| Crystal | Space group | Theory | E_form [eV per atom] |
|---|---|---|---|
| LaMgCoAl2 | P4/mmm | DFT (r2SCAN) | -0.32 |
| CaAu₂Al₅ | Immm, orthorhombic | DFT (r2SCAN) | -0.49 |
| ErCdNpO6 | P42nm | DFT (r2SCAN) | -2.72 |
| RaFeO₂Br | Cmcm, orthorhombic | r2SCAN+U | -2.04 |
| W₃Cr₂ | P4/mmm, tetragonal | DFT (r2SCAN) | 0.14 |
| NaTl₂YBr₆ | P2₁/c, monoclinic | r2SCAN+rVV10 | -1.61 |
| OsO(PO₄) | C2/c, monoclinic | DFT (r2SCAN) | -1.70 |
| YFe2Si2B | P4/mmm | DFT (r2SCAN) | -0.47 |
| ScZrZn₄ | Immm, orthorhombic | DFT (r2SCAN) | -0.37 |
| ordered Ba₀.₆Ca₀.₄ | Cmcm, orthorhombic | DFT (r2SCAN) | -0.02 |
| ZrNi₆Ge₆ | P6/mmm, hexagonal | DFT (r2SCAN) | -0.33 |
| Sr₂YBiO₆ | Pn3̄, cubic | DFT (r2SCAN) | -2.64 |